DFT results

gas-phase reaction NH2CH2CH2NH2 → CH2CHNH2 + NH3 | PBE0-D3(BJ) | imaginary-mode wavenumber at the first-order saddle point, sign dropped: 941 cm⁻¹ | r(C···H) of the scissile bond in the transition structure: 1.804 angstrom | r(C···N) of the scissile bond in the transition structure: 1.556 angstrom | TS N···H distance (bond formation): 1.126 angstrom
bare amorphous InGaZnO4, N atom (bonded to 2 C and Zr, and to Ga of the surface) of intact adsorbed ZrCp(NMe2)3, coverage 0.86 per nm² | r2SCAN ΔSCF on r2SCAN+rVV10 geometries (remark: its lab check passed, but had no case like this; one small patch, and a learned potential made the glass; at best metastable, as a reacted form is lower) | N 1s binding energy (referenced to the vacuum level of the adsorbate-free surface, calibrated to one measured line): 404.04 eV
interstitial O in a stack of amorphous Ta2O5 sandwiched between TiN(001) electrodes, 2.2 Å inside the electrode from interface 1, 8.6×10¹³ per cm² | r2SCAN (remark: one site in one model; the defect moves or rebonds away from this site; not checked against measurements) | E_f(EF,electrode) relative to molecular O2: 0.49 eV
benzene adsorbed on TiN(111), with a full layer of NH in the places of the next N, coverage 1.08 per nm², intact | r2SCAN+rVV10 (remark: an idealized termination) | closest nonbonded contact between adsorbate C and surface H: 2.71 angstrom
CCHCHCHC adsorbed on Si-terminated ZrSi2(021) (axes c < a < b) | rev-vdW-DF2 (remark: this method missed its lab check) | formation energy (reference species: CH4(g), H2(g)): 6.15 eV
isolated slab with 5 metal-atom layers built from bulk P21/c ZrO2 in the (-111) orientation, at -3% biaxial strain, bare | one-shot HSE06 on r2SCAN+rVV10 orbitals and geometries (remark: not checked against measurements) | surface energy γ (mean of both faces, relative to the equally strained crystal): 0.92 J m-2 | relative energy (unstrained monoclinic P21/c bulk taken as zero): 327.8 meV per cation | ΔE_bulk of the parent crystal at the same strain vs. the strain-free m-phase (P21/c): 87.5 meV per cation
a-Ga-Zn-O (Ga:Zn = 2:1) containing an H_i defect, charge -1, as a hydroxyl whose O is bonded to Ga at 1.90 Å, Zn at 1.95 Å, with the next O 1.7 Å from H | r2SCAN (remark: a learned potential made the glass; this method's wavenumbers just missed their lab check) | O-H stretching vibration wavenumber without anharmonic correction: 3236 cm⁻¹ | O–H bond length: 0.988 angstrom | Bader charge on H: 0.62 e
Cu [#225], silicon substitutional | r2SCAN (remark: the same calculation in PBEsol missed its lab check) | trace of the relaxation volume tensor: 0.8 Å3 | strain derivative of the formation energy under tensile biaxial strain in the (111) plane: -10 meV/% | strain derivative of the defect formation energy under uniaxial tension along [100]: -1 meV/%
H in place of one Si atom 4.5 Å below the Si-terminated CoSi2(111) surface, H sits at the side of the vacancy, whose formation is included | BEEF-vdW on rescaled rev-vdW-DF2 geometries (remark: the same calculation in rev-vdW-DF2 missed its lab check on pure metals; the thin clean slab is slightly more stable with its upper planes slid) | substitution energy (H taken from gaseous ½ H2, Si returned to solid Si): 2.12 eV | seg. energy (ref. like site at depth 6.1 Å, negative favors this site): -0.05 eV
disordered RuO2/Ru(0001) with 3.8 OH nm⁻², a stand-in for ruthenium's native oxide, reaction O-H* + Ru(tmm)(CO)3 → O-Ru(CO)3(tmm·H)* (Ru(tmm)(CO)3 = tricarbonyl(trimethylenemethane)ruthenium) at a full inhibitor layer of (dimethylamino)trimethylsilane (bound by SiMe3(NMe2) + H* → SiC3H9* + C2H7N; 2.5 per nm²), 1.57 nm² cell | r2SCAN+rVV10 (remark: not checked against measurements; a surface atom is drawn up, over an unknown barrier; from a constrained structure, not a true saddle; one patch of a glass that a learned potential made; the true top may be higher) | apparent barrier (transition state vs. separated reactants): 1.91 eV | activation energy from the adsorbed state: 2.45 eV | ETS(inhibited) − ETS(uninhibited), each at its best site: 1.99 eV
EtSH/GaN(10-10) (clean surface), coverage 1.01 per nm², intact | r2SCAN+rVV10 (remark: at best metastable, as a reacted form is lower in r2SCAN+rVV10) | Bader charge on the adsorbate (net, positive for electron loss): 0.13 e | change in vacuum level on adsorption: -0.96 eV
gas-phase dissociative ionization e⁻ + GeH2Me → GeHMe + H⁺ + 2 e⁻ | CCSD(T)//ωB97X-D3(BJ) (remark: not checked against measurements) | 0 K thermochemical threshold energy: 15.99 eV
amorphous multicomponent oxide with In, Ga and Zn cations in a mole ratio of 1:3:2, O atom (bonded to 3 Ga and 1 Zn; 3.44 Å from the defect) at an O vacancy holding two H (charge +2; as one H on metal and a hydroxyl; the missing O was bonded to 2 Ga and 1 Zn; nearest metals Ga at 1.7 Å, Zn at 1.9 Å, Ga at 2.5 Å, Ga at 3.1 Å and In at 3.5 Å) | LAK on r2SCAN geometries (remark: such values missed their lab check; a learned potential made the glass) | NQCC C_Q for ¹⁷O: -1.42 MHz
gas-phase reaction Ga(NMe2)3 + H2S → Ga(NMe2)2(SH) + HNMe2 | transition-state theory on CCSD(T)//PBE0-D3(BJ) (remark: not checked against measurements; the reactants first form a complex; the barrier from the reactants' complex may be much higher) | log10 of the reaction frequency per molecule (s⁻¹) in 100 Pa of co-reactant at 200 °C: 2.1 | log10 of the reaction frequency per molecule (s⁻¹) in 100 Pa of co-reactant at 300 °C: 2.2 | log10 of the reaction frequency per molecule (s⁻¹) in 100 Pa of co-reactant at 400 °C: 2.2
amorphous In-Zn oxide (In:Zn = 1:1), In atom (neighbours O at 2.00, 2.11, 2.20 and 2.23 Å; H at 1.84 Å; nearest metal Zn at 3.17 Å; 1.84 Å from the defect) at an O vacancy holding two H (charge +2; as one H on metal and a hydroxyl; the missing O was bonded to 4 In; nearest metals In at 1.9 Å, In at 2.2 Å, In at 2.3 Å, In at 2.3 Å and Zn at 3.5 Å) | LAK on r2SCAN geometries (remark: such values missed their lab check, which had only other elements; a learned potential made the glass) | ¹¹⁵In quadrupolar coupling constant C_Q: -192 MHz | electric-field-gradient (EFG) asymmetry η: 0.33
two-atom system of uncharged Mg and W in free space, lowest electronic state found, relative to the separate atoms | scalar-relativistic LDA (remark: not checked against measurements; lacks spin-orbit coupling, which matters here) | interatomic potential at 1.5 Å: 13.60 eV | interatomic potential at 1.6 Å: 9.591 eV | interatomic potential at 1.8 Å: 4.574 eV | interatomic potential at 2 Å: 1.579 eV | interatomic potential at 2.2 Å: -0.074 eV | interatomic potential at 2.4 Å: -0.851 eV